First-principles data

PBEsol ΔSCF on r2SCAN geometries run on monoclinic HfO2(010) between Pt(111) electrodes, O atom (bonded to 3 Hf at 2.02 to 2.22 Å; 2.6 Å from the defect's centre; 3.7 Å into the monoclinic HfO2(010) from the electrode's outer plane) at interstitial O (1.9 Å into the monoclinic HfO2(010) from the electrode's outer plane) in a stack (remark: atoms' shifts narrowly missed their lab check; one small model of the interface; the shift's zero is unsure by a few tenths of an eV) finished: core-level O 1s binding-energy shift (relative to the mean line 3 to 5.5 Å from the metal in the monoclinic HfO2(010) without the defect) = -0.54 eV, initial-state part of the O 1s shift (relative to the mean line 3 to 5.5 Å from the metal in the monoclinic HfO2(010) without the defect) = -0.48 eV, final-state (screening) part of the O 1s shift (relative to the mean line 3 to 5.5 Å from the metal in the monoclinic HfO2(010) without the defect) = -0.06 eV
HSE06 ΔSCF run on amorphous HfO2 on amorphous InGaZn4O7, O atom (bonded to 3 Zn at 1.98 to 2.08 Å and 1 In at 2.15 Å; 2.9 Å from the defect's centre; 5.7 Å into the amorphous InGaZn4O7 from the interface) at an O vacancy (charge 0; 5.5 Å into the amorphous InGaZn4O7 from the interface) in a stack (remark: atoms' shifts narrowly missed their lab check; one small model of the interface) finished: core-level O 1s binding-energy shift (relative to the same atom without the defect) = -0.07 eV
r2SCAN ΔSCF run on zinc-blende GaP in F-43m, O on P's site next to O on P's site, charge -2, atom: O with 3 Ga at 1.94 to 1.99 Å, part of the defect (remark: such values missed their lab check; one k-point can split like atoms by about 0.3 eV) finished: core-level O 1s binding-energy shift (relative to O on P's site at charge +1) = -0.98 eV, initial-state part of the O 1s shift (relative to O on P's site at charge +1) = -1.24 eV, final-state (screening) part of the O 1s shift (relative to O on P's site at charge +1) = 0.26 eV
LAK ΔSCF on r2SCAN geometries run on sandwich of non-crystalline SiO2 between tungsten (110) slabs enriched in oxygen by 1.8 atoms per nm², O atom (bonded to 1 Si at 1.64 Å and 2 W at 2.05 to 2.24 Å; 2.1 Å from the defect's centre; 1.3 Å outside the electrode's outer plane) at a W vacancy (in the electrode's outer plane) in a stack (remark: atoms' shifts narrowly missed their lab check; one small model of the interface; the stack has a lower, rebuilt form; the shift's zero is unsure by a few tenths of an eV) finished: core-level O 1s binding-energy shift (relative to the mean line 3 to 5.5 Å from the metal in the amorphous SiO2 without the defect) = -1.07 eV
LAK ΔSCF on r2SCAN geometries run on amorphous In-Ga-Zn-O (In:Ga:Zn = 5:1:6), O atom (of a hydroxyl; neighbours Zn at 1.94 Å (which has 4 O), In at 2.14 Å (5 O); H at 0.976 Å; 0.98 Å from the defect) at interstitial H (charge -1; as a hydroxyl; nearest metals Zn at 2.3 Å, In at 2.5 Å, Ga at 2.8 Å, In at 3.0 Å and Zn at 3.2 Å) (remark: a learned potential made the glass; it may ionize in a larger cell; metals trap two of the electrons, and in HSE06 such forms are almost never as stable as charge +1; includes a lasting rearrangement of the glass; without the cell's charged background, about 0.2 eV higher per unit of positive charge) finished: core-level O 1s binding-energy shift (relative to its element's mean in the defect-free film) = 1.46 eV
r2SCAN ΔSCF run on amorphous In-Ga-Zn oxide (In:Ga:Zn = 2:1:1), O atom (neighbours Zn at 1.90 Å (which has 4 O), Zn at 1.96 Å (4 O), Zn at 1.97 Å (3 O), In at 2.19 Å (6 O); H at 2.14 Å; 2.02 Å from the defect) at an O vacancy with one H 3.1 Å away (charge -1; as H on metal; the missing O was bonded to 1 Ga and 2 Zn; the metals nearest to the vacant site are Zn at 1.6 Å, Ga at 1.6 Å, Zn at 2.2 Å, Zn at 2.6 Å and In at 3.3 Å) (remark: not checked against measurements; a learned potential made the glass; the structure isn't a minimum in HSE06; it may ionize in a larger cell; metals trap two of the electrons, and in HSE06 such forms are almost never as stable as charge +1; without the cell's charged background, about 0.2 eV higher per unit of positive charge) finished: core-level O 1s binding-energy shift (relative to its element's mean in the defect-free film) = -0.45 eV
r2SCAN ΔSCF run on α-aluminium oxide in R-3c, No. 167, complex formed by a Zr-on-Al substitution and a Si-on-Al substitution, charge 0, atom: O with 1 Si at 1.72 Å and 3 Al at 1.89 to 2.13 Å, 1.7 Å from the defect (remark: such values missed their lab check) finished: core-level O 1s binding-energy shift (relative to the perfect crystal) = 0.62 eV, initial-state part of the O 1s shift (relative to the perfect crystal) = 0.90 eV, final-state (screening) part of the O 1s shift (relative to the perfect crystal) = -0.28 eV
PBEsol ΔSCF on r2SCAN geometries run on rhombohedral lanthanum aluminum oxide in R-3c, No. 167, Sn-on-Al substitution, charge -1, atom: O with 1 Al at 1.80 Å, 1 Sn at 2.18 Å and 3 La at 2.28 to 3.23 Å, 2.2 Å from the defect (remark: such values missed their lab check) finished: core-level O 1s binding-energy shift (relative to the perfect crystal) = -1.00 eV
LAK ΔSCF on r2SCAN geometries run on orthorhombic Hf0.5Zr0.5O2 between TiN(111) electrodes, O atom (bonded to 1 Zr at 2.02 Å and 3 Ti at 2.07 to 2.12 Å; 2.9 Å from the defect's centre; 1.1 Å outside the electrode's outer plane that the polarization points towards) at Cl on O's site (1.6 Å into the orthorhombic Hf0.5Zr0.5O2 from the electrode's outer plane that the polarization points towards) in a stack (remark: atoms' shifts narrowly missed their lab check; one small model of the interface; includes a wider rearrangement of the stack; atoms move off their sites; the stack's own moments are left out) finished: core-level O 1s binding-energy shift (relative to the same atom without the defect) = 0.35 eV
r2SCAN ΔSCF on r2SCAN+rVV10 geometries run on anatase TiO2(001) hydroxylated to 4.7 terminal OH groups/nm², O atom (in CH3O3S; bonded to S, and to Ti of the surface; one of 2 alike) of the adsorbed product of the step OH* + MeSO3H → O3SMe* + H2O, coverage = 0.78/nm2 (remark: not checked against measurements; the real surface's full reconstruction is left out; the product may have lower forms) finished: core-level O 1s binding-energy shift (relative to O bonded to S in gaseous MeSO3H) = -0.60 eV, initial-state part of the O 1s shift (relative to O bonded to S in gaseous MeSO3H) = 1.32 eV, final-state (screening) part of the O 1s shift (relative to O bonded to S in gaseous MeSO3H) = -1.92 eV
LAK ΔSCF on r2SCAN geometries run on a-Ga-Zn-O (cation ratio Ga:Zn = 2:1), O atom (of a hydroxyl; neighbours Ga at 1.84 Å (which has 4 O), Zn at 1.89 Å (4 O); H at 0.987 Å; 0.99 Å from the defect) at interstitial H (charge +1; as a hydroxyl; nearest metals Zn at 2.4 Å, Ga at 2.5 Å, Ga at 2.8 Å, Ga at 2.8 Å and Ga at 2.9 Å) (remark: a learned potential made the glass; includes a lasting rearrangement of the glass; without the cell's charged background, about 0.2 eV higher per unit of positive charge) finished: core-level O 1s binding-energy shift (relative to its element's mean in the defect-free film) = 1.54 eV
RPBE ΔSCF on r2SCAN+rVV10 geometries run on bare Cu(111), O atom (bonded to C; one of 6 alike) of intact adsorbed dicobalt hexacarbonyl tert-butylacetylene, coverage 0.67 per nm² (remark: not checked against measurements; partly dissociated, with a bond stretched by over 18%) finished: core-level O 1s binding-energy shift (relative to O bonded to C in gaseous CCTBA, after adding the adsorbate-free surface's work function) = -3.12 eV
PBEsol ΔSCF on r2SCAN geometries run on boron nitride in F-43m, No. 216, complex formed by a Si-on-B substitution and an O-on-N substitution, charge 0, atom: O with 2 B at 1.44 Å and 1 Si at 1.68 Å, part of the defect (remark: such values missed their lab check) finished: core-level O 1s binding-energy shift (relative to O on N's site at charge +1) = -2.30 eV
r2SCAN ΔSCF on HSE06 geometries run on ZrO2/SiO2/Si(001), O atom (bonded to 2 Si at 1.65 to 1.66 Å with an angle of 140°; 2.6 Å from the defect's centre; 2.9 Å into the amorphous SiO2 from the Si/SiO2 interface at the channel's upper face) at an O vacancy (charge 0; 2.2 Å into the amorphous SiO2 from the Si/SiO2 interface at the channel's upper face) in a stack (remark: atoms' shifts narrowly missed their lab check; one small model of the interface) finished: core-level O 1s binding-energy shift (relative to the mean line inside the amorphous SiO2 on the channel's upper face without the defect) = -0.37 eV
r2SCAN ΔSCF on HSE06 geometries run on Al2O3 on GaN(0001), O atom (bonded to 3 Al at 1.81 to 1.95 Å; 2.6 Å from the defect's centre; 3.1 Å into the amorphous Al2O3 from the interface at the Ga face (0001) of GaN) at an O vacancy (charge 0; 1.1 Å into the amorphous Al2O3 from the interface at the Ga face (0001) of GaN) in a stack (remark: atoms' shifts narrowly missed their lab check; one small model of the interface; the glass has partly ordered) finished: core-level O 1s binding-energy shift (relative to the mean line inside the amorphous Al2O3 without the defect) = -0.44 eV
HSE06 ΔSCF run on GaN with SiO2 films on its polar faces, O atom (bonded to 2 Si at 1.60 to 1.64 Å with an angle of 157°; 2.2 Å from the defect's centre; 3.1 Å into the amorphous SiO2 from the interface at the Ga face (0001) of GaN) at an O vacancy (charge 0; 2.5 Å into the amorphous SiO2 from the interface at the Ga face (0001) of GaN) in a stack (remark: atoms' shifts narrowly missed their lab check; one small model of the interface) finished: core-level O 1s binding-energy shift (relative to the mean line inside the amorphous SiO2 without the defect) = -0.38 eV
HSE06 ΔSCF run on a-Al2O3 on a-InGaZnO4, O atom (bonded to 3 Al at 1.78 to 1.89 Å; 2.9 Å from the defect's centre; 5.3 Å into the amorphous Al2O3 from the other interface) at an O vacancy with added Cl (charge +1; 5.2 Å into the amorphous Al2O3 from the interface) in a stack (remark: atoms' shifts narrowly missed their lab check; one small model of the interface) finished: core-level O 1s binding-energy shift (relative to the mean line inside the amorphous Al2O3 without the defect) = 0.79 eV
PBEsol ΔSCF on r2SCAN+rVV10 geometries run on clean (111) surface of iridium, O atom (in C3NiO3; bonded to C; O-C 1.14 Å) of the adsorbed product of the step Ni(CO)4 → Ni(CO)3* + CO*, coverage = 0.98/nm2 (remark: not checked against measurements; the product may have lower forms; a charge-transfer final state, so the main line may lie higher) finished: core-level O 1s binding-energy shift (relative to O bonded to C in gaseous Ni(CO)4, after adding the adsorbate-free surface's work function) = -2.13 eV
HSE06 ΔSCF run on SiO2 on strain-relaxed Si0.75Ge0.25(001), O atom (bonded to 2 Si at 1.59 to 1.66 Å with an angle of 132°; 3.4 Å from the defect's centre; 1.3 Å into the amorphous SiO2 from the interface) at a Ge dangling bond (backed by three Si) (charge -1; 0.4 Å into the Si0.75Ge0.25 from the interface) in a stack (remark: atoms' shifts narrowly missed their lab check; one small model of the interface; the alloy is an ordered stand-in) finished: core-level O 1s binding-energy shift (relative to the mean line inside the amorphous SiO2 without the defect) = -1.66 eV
r2SCAN ΔSCF run on a-Ga-Zn-O (cation ratio Ga:Zn = 5:1), O atom (neighbours Ga at 1.81 Å (which has 4 O), Zn at 1.96 Å (4 O), Zn at 2.13 Å (6 O)), quenched, defect-free, sample ID 5 (remark: not checked against measurements; a learned potential made the glass) finished: core-level O 1s binding-energy shift (relative to its element's mean in the defect-free film) = -0.62 eV
LAK ΔSCF on r2SCAN geometries run on a-In-Zn-O (cation ratio In:Zn = 1:5), O atom (of a hydroxyl; neighbours Zn at 2.02 Å (which has 4 O), In at 2.21 Å (6 O), In at 2.42 Å (5 O); H at 0.986 Å; 0.99 Å from the defect) at interstitial H (charge -1; as a hydroxyl; nearest metals Zn at 2.5 Å, Zn at 2.5 Å, Zn at 2.6 Å, Zn at 2.7 Å and In at 2.9 Å) (remark: a learned potential made the glass; it may ionize in a larger cell; metals trap two of the electrons, and in HSE06 such forms are almost never as stable as charge +1; includes a lasting rearrangement of the glass; without the cell's charged background, about 0.2 eV higher per unit of positive charge) finished: core-level O 1s binding-energy shift (relative to its element's mean in the defect-free film) = 1.50 eV
r2SCAN ΔSCF run on amorphous Ga2O3, O atom (neighbours Ga at 1.84 Å (which has 4 O), Ga at 1.86 Å (4 O), Ga at 1.98 Å (3 O); 2.16 Å from the defect) at an O vacancy (charge 0; the missing O was bonded to 3 Ga; nearest metals Ga at 1.4 Å, Ga at 1.6 Å, Ga at 2.3 Å, Ga at 3.1 Å and Ga at 3.6 Å) (remark: not checked against measurements; a learned potential made the glass) finished: core-level O 1s binding-energy shift (relative to its element's mean in the defect-free film) = 0.74 eV
r2SCAN ΔSCF on HSE06 geometries run on a-Al2O3 on a-In3GaZn2O8, O atom (bonded to 3 Al at 1.77 to 1.84 Å; 4.7 Å into the amorphous Al2O3 from the interface) in a stack (remark: atoms' shifts narrowly missed their lab check; one small model of the interface) finished: core-level O 1s binding-energy shift (relative to the mean line inside the amorphous Al2O3) = 0.47 eV
LAK ΔSCF on r2SCAN geometries run on sandwich of non-crystalline Al2O3 between molybdenum (110) slabs enriched in oxygen by 6.2 atoms per nm², O atom (bonded to 2 Al at 1.72 to 1.88 Å and 1 Y at 2.17 Å; bonded to the added Y; 3.4 Å into the amorphous Al2O3 from the electrode's outer plane) at Y on Al's site (2.4 Å into the amorphous Al2O3 from the electrode's outer plane) in a stack (remark: atoms' shifts narrowly missed their lab check; one small model of the interface; the stack has a lower, rebuilt form) finished: core-level O 1s binding-energy shift (relative to the same atom without the defect) = -0.41 eV